DFT results

Se4 Ti1 V2 (C2/m, No. 12) / r2SCAN + spin-orbit coupling / magnetic anisotropy constant 0.058 MJ/m³ / magnetic anisotropy energy 0.025 meV per magnetic atom